formula; case; method; remark; result
reaction [CH3][N]1[Si]2[N]([CH3])[C]12[CH3]* → cyclo[C(CH3)(NCH3)N(CH3)Si]* on Ni/Si-terminated NiSi(010) (axes b < a < c); -; harmonic transition-state theory on rev-vdW-DF2; "this method missed its lab check on barriers; a bond is so stretched that an adsorbate may be little more than its pieces; further bonds break past the saddle"; 300 °C reverse rate constant, log10(k/s⁻¹) 13.1
SiH3SiH2SiH2(ads) → SiH3SiH2(ads) + SiH2(ads) on Mo5Si3(110) with Si termination; -; harmonic transition-state theory on optB88-vdW//rev-vdW-DF2; the same calculation in rev-vdW-DF2 missed its lab check on barriers; log10 of the reverse reaction rate per site in s⁻¹ at unit coverages and 300 °C 4.2
CH3OH* → CH3O* + H* on Mo(110) already carrying 12.5 × 10¹⁴ CO/cm²; A = 1.12 nm²; harmonic transition-state theory on RPBE//rev-vdW-DF2; -; log10 of the reverse reaction rate per site in s⁻¹ at unit coverages and 300 °C 3.6
reaction Ru(dmbd)* → Ru(CH3C(CH)C(CH2)CH3)* + H* on Ru/Si-terminated CsCl-type RuSi(110) precovered with 14.4 Si per nm²; 0.97 nm² cell, dmbd: 2,3-dimethylbutadiene; harmonic transition-state theory on RPBE//rev-vdW-DF2; "the surface itself rearranges; an adsorbed state may be short-lived; the barrier may be too high, as the path starts above the reactants' lowest state; the layer rearranges into a higher form than its reference, and a lower one may exist; the barrier may be too low, as DFT didn't follow the whole path"; log10 of the reverse reaction rate per site in s⁻¹ at unit coverages and 300 °C -0.2
acac(ads) + N2H4(ads) → Hacac(ads) + NH2NH(ads) on Rh(100); Hacac: acetylacetone (enol), acac: acetylacetonate; harmonic transition-state theory on optB88-vdW//rev-vdW-DF2; the same calculation in rev-vdW-DF2 missed its lab check on barriers; log10 of the reverse reaction rate per site in s⁻¹ at unit coverages and 300 °C 6.9
the reaction Al(hfac)I2* → AlI2* + hfac* on Al/Cu-terminated θ-CuAl2(101); hfac: hexafluoroacetylacetonate; harmonic transition-state theory on r2SCAN+rVV10//rev-vdW-DF2; "the same calculation in rev-vdW-DF2 missed its lab check on barriers; the surface itself rearranges; DFT didn't follow the whole path"; log10 of the reverse reaction rate per site in s⁻¹ at unit coverages and 300 °C 9.3
the reaction H2O* + I* → HI* + OH* on Al/Cu-terminated η2-CuAl(001) (axes b < c < a); -; harmonic transition-state theory on RPBE//rev-vdW-DF2; -; log10 of the reverse reaction rate per site in s⁻¹ at unit coverages and 300 °C 13.1
the reaction SiH2I2* → SiH2I* + I* on Si-terminated NiSi2(111) precovered with 8.7 Cl per nm²; 1.15 nm² cell; harmonic transition-state theory on rev-vdW-DF2; "this method missed its lab check on clean surfaces' barriers; the surface itself rearranges; the layer rearranges into a higher form than its reference, and a lower one may exist; an adsorbed state may be short-lived; the barrier may be too high, as the path starts above the reactants' lowest state"; log10 of the reverse reaction rate per site in s⁻¹ at unit coverages and 300 °C 3.7
reaction Ni(tmeda)Cl* + AlH(CH3)2Cl* → NiH(tmeda)Cl* + Al(CH3)2Cl* on Al-terminated NiAl(100); tmeda: tetramethylethylenediamine; harmonic transition-state theory on r2SCAN+rVV10//rev-vdW-DF2; "the same calculation in rev-vdW-DF2 missed its lab check on barriers; the barrier may be far too high, as the path may not begin at the reactant's lowest pose; no saddle, as the path falls straight to the products"; log10 of the reverse reaction rate per site in s⁻¹ at unit coverages and 300 °C 6.8
the reaction SiCl* → Cl* + Si* on Si-terminated NbSi2(10-12) precovered with 3.9 N per nm²; 1.53 nm² cell; harmonic transition-state theory on rev-vdW-DF2; "this method missed its lab check on clean surfaces' barriers; the surface itself rearranges; the layer rearranges into a lower form than its reference; the layer has a lower arrangement that the search missed; the search may have missed a lower arrangement of the layer"; log10 of the reverse reaction rate per site in s⁻¹ at unit coverages and 300 °C 9.2
N–O bond scission of NO* to N* + O* over the Si/Ti termination of Ti5Si3(0001); -; harmonic transition-state theory on optB88-vdW//rev-vdW-DF2; "the same calculation in rev-vdW-DF2 missed its lab check on barriers; the program warned about an electronic state; an adsorbed atom has sunk below the surface"; log10 of the reverse reaction rate per site in s⁻¹ at unit coverages and 300 °C -45.8
decomposition of SiH3CH3* into SiH2CH3* and H* over Si-terminated C54 TiSi2(111) with C6H6 preadsorbed at 1.7 × 10¹⁴ cm⁻²; A = 1.82 nm²; harmonic transition-state theory on optB88-vdW//rev-vdW-DF2; the same calculation in rev-vdW-DF2 missed its lab check on clean surfaces' barriers; log10 of the reverse reaction rate per site in s⁻¹ at unit coverages and 300 °C 9.3
reaction Ti(HN(CH3)2)CpN* → TiCpN* + HN(CH3)2* on N/Ti-terminated TiN(100); -; harmonic transition-state theory on rev-vdW-DF2; "this method missed its lab check on barriers; a lower minimum than the products' lies just after the saddle"; log10 of the reverse reaction rate per site in s⁻¹ at unit coverages and 300 °C 3.9
Ni(CO)3(ads) → Ni(CO)2(ads) + CO(ads) on Ni2Al3(10-11) with Al termination; -; harmonic transition-state theory on rev-vdW-DF2; this method missed its lab check on barriers; log10 of the reverse reaction rate per site in s⁻¹ at unit coverages and 300 °C 4.4
reaction AlH(CH3)2* → Al(CH3)2* + H* on Al-terminated RuAl(100) precovered with 1.9 PF3 per nm²; A = 1.07 nm²; harmonic transition-state theory on optB88-vdW//rev-vdW-DF2; the same calculation in rev-vdW-DF2 missed its lab check on clean surfaces' barriers; "log10 of the reverse reaction rate per site in s⁻¹ at unit coverages and 300 °C 9.9; log10 of the probability of reaction per impinging gas molecule at 300 °C, provided the layer does not block it 0.0"
elementary step Co(CO)3(NO)* + O* → Co(CO)2(NO)* + CO2* on Co(0001); -; harmonic transition-state theory on RPBE//rev-vdW-DF2; "a ligand is bound by another atom than usual; the path's real top is probably higher; only an estimate, as no saddle converged"; log10 of the reverse reaction rate per site in s⁻¹ at unit coverages and 300 °C 2.9
reaction Mo((CH3)3CNH)((CH3)3CN)N* → Mo((CH3)3CN)N* + (CH3)3CNH* on Mo/N-terminated β-Mo2N(001); -; harmonic transition-state theory on rev-vdW-DF2; "this method missed its lab check on barriers; the program warned about an electronic state"; log10 of the reverse reaction rate per site in s⁻¹ at unit coverages and 300 °C 9.0
reaction SiH3Cl* → SiH2Cl* + H* on Ni-terminated δ-Ni2Si(100) (axes b < a < c) precovered with 2.9 PF3 per nm²; A = 1.05 nm²; harmonic transition-state theory on r2SCAN+rVV10//rev-vdW-DF2; "the same calculation in rev-vdW-DF2 missed its lab check on clean surfaces' barriers; the layer rearranges into a higher form than its reference, and a lower one may exist"; log10 of the reverse reaction rate per site in s⁻¹ at unit coverages and 300 °C 8.9
step HCl* → Cl* + H* on the Si-terminated IrSi(011) surface, axes b < a < c, with a P precoverage of 10.2 nm⁻²; A = 1.57 nm²; harmonic transition-state theory on rev-vdW-DF2; "this method missed its lab check on clean surfaces' barriers; the surface itself rearranges; the layer rearranges into a higher form than its reference, and a lower one may exist; an adsorbed state may be short-lived"; log10 of the reverse reaction rate per site in s⁻¹ at unit coverages and 300 °C 7.5
reaction Ir(MeCp)(cod)* → Ir(cyclo[CH2CH2CHCHCH2CHCHCH])(MeCp)* + H* on Ir(100); cod: 1,5-cyclooctadiene; harmonic transition-state theory on RPBE//rev-vdW-DF2; "an adsorbate's ring lies on the surface, and has nearly left its metal; close to its periodic image, so may depend on the cell's size"; log10 of the reverse reaction rate per site in s⁻¹ at unit coverages and 300 °C -6.0
SiH2Cl2* scission to SiHCl2* + H* on Si-terminated PtSi (011) (axis convention b < a < c) precovered by 17.7 Pt nm⁻²; A = 1.58 nm²; harmonic transition-state theory on RPBE//rev-vdW-DF2; an adsorbed state may be short-lived; log10 of the reverse reaction rate per site in s⁻¹ at unit coverages and 300 °C 1.6
reaction SiCl3N(C(CH3)(NCH3))(CH3)* ⟶ SiCl2N(C(CH3)(NCH3))(CH3)* + Cl* on a ScSi(010) slab terminated by Sc and Si (cell axes ordered c < a < b); -; harmonic transition-state theory on RPBE//rev-vdW-DF2; "no saddle, as the path falls straight to the products; a reactant or product has no intact minimum"; log10 of the reverse reaction rate per site in s⁻¹ at unit coverages and 300 °C -7.7
reaction SiH3Cl* → SiH3* + Cl* on Si-terminated MnP-type RhSi(011) (axes b < a < c) precovered with 4.4 CH2CHCH2 per nm²; A = 1.58 nm²; harmonic transition-state theory on rev-vdW-DF2; "this method missed its lab check on clean surfaces' barriers; the layer rearranges into a higher form than its reference, and a lower one may exist; the path may rise further; only an estimate, as no saddle converged"; "log10 of the reverse reaction rate per site in s⁻¹ at unit coverages and 300 °C -0.4; log10 of the probability of reaction per impinging gas molecule at 300 °C, provided the layer does not block it -12.4"
elementary step WF6* + Al* → WF5* + AlF* on W(110); -; harmonic transition-state theory on rev-vdW-DF2; "this method missed its lab check on barriers; the saddle is only one stage's, and another may be higher; DFT didn't follow the whole path"; log10 of the reverse reaction rate per site in s⁻¹ at unit coverages and 300 °C -13.2
the reaction Ru(cymene)(chd)* → Ru(chd)* + cymene* on Ru(10-11); chd: 1,3-cyclohexadiene, cymene: p-cymene; harmonic transition-state theory on RPBE//rev-vdW-DF2; "an adsorbate's ring lies on the surface, and has nearly left its metal; the program warned about an electronic state; the path may rise further; only an estimate, as no saddle converged"; log10 of the reverse reaction rate per site in s⁻¹ at unit coverages and 300 °C -20.9
splitting of adsorbed Ta(NH2)I3 into adsorbed Ta(NH)I3 and one hydrogen adatom on the nitrogen-terminated (10-11) plane of epsilon-phase TaN; -; harmonic transition-state theory on r2SCAN+rVV10//rev-vdW-DF2; "the same calculation in rev-vdW-DF2 missed its lab check on barriers; a pose with a barely broken bond is lower; the barrier may be far too high, as the path may not begin at the reactant's lowest pose; no saddle was found on the path; further bonds break past the saddle"; log10 of the reverse reaction rate per site in s⁻¹ at unit coverages and 300 °C 6.4
reaction WOCl4* + Si* → WOCl3* + SiCl* on Si-terminated tetragonal WSi2(112) precovered with 12.1 O per nm²; A = 1.24 nm²; harmonic transition-state theory on rev-vdW-DF2; "this method missed its lab check on clean surfaces' barriers; the surface itself rearranges; the layer rearranges into a higher form than its reference, and a lower one may exist; an adsorbed state may be short-lived; the barrier may be far too high, as the path may not begin at the reactant's lowest pose; may include a further rebuilding of the surface; a lower path may have been missed"; log10 of the reverse reaction rate per site in s⁻¹ at unit coverages and 300 °C -21.8
reaction SiHCl3* → SiHCl2* + Cl* on Si-terminated TaSi2(10-12) precovered with 3.9 N(CH3)2 per nm²; A = 1.53 nm²; harmonic transition-state theory on r2SCAN+rVV10//rev-vdW-DF2; "the same calculation in rev-vdW-DF2 missed its lab check on clean surfaces' barriers; the layer rearranges into a higher form than its reference, and a lower one may exist; the barrier may be too low, as DFT didn't follow the whole path"; log10 of the reverse reaction rate per site in s⁻¹ at unit coverages and 300 °C 1.0
the reaction Al(CH3)3* + Ti(CH3)Cl3* → Al(CH3)3Cl* + Ti(CH3)Cl2* on Al-terminated Al3Ti(110); -; harmonic transition-state theory on r2SCAN+rVV10//rev-vdW-DF2; "the same calculation in rev-vdW-DF2 missed its lab check on barriers; may include the slab's own magnetism; the program warned about an electronic state; only an estimate, as no saddle converged; further bonds break past the saddle"; log10 of the reverse reaction rate per site in s⁻¹ at unit coverages and 300 °C 5.1
reaction Ti(C6H6)2* → Ti(cyclo[CCHCHCHCHCH])(C6H6)* + H* on Si-terminated TiSi(210) (axes b < c < a); -; harmonic transition-state theory on optB88-vdW//rev-vdW-DF2; "the same calculation in rev-vdW-DF2 missed its lab check on barriers; an adsorbate's ring lies on the surface, and has nearly left its metal"; log10 of the reverse reaction rate per site in s⁻¹ at unit coverages and 300 °C 5.8
the reaction Hf(NH3)CpCl3* → Hf(NH2)CpCl3* + H* on Hf/N-terminated HfN(100); -; harmonic transition-state theory on RPBE//rev-vdW-DF2; the barrier may be far too high, as the path may not begin at the reactant's lowest pose; log10 of the reverse reaction rate per site in s⁻¹ at unit coverages and 300 °C -12.3
the reaction AlCpI2* → AlCpI* + I* on Al/Co-terminated CoAl(110); -; harmonic transition-state theory on r2SCAN+rVV10//rev-vdW-DF2; "the same calculation in rev-vdW-DF2 missed its lab check on barriers; an adsorbate's ring lies on the surface, and has nearly left its metal; close to its periodic image, so may depend on the cell's size; the slab's lower magnetic state isn't used"; log10 of the reverse reaction rate per site in s⁻¹ at unit coverages and 300 °C 7.4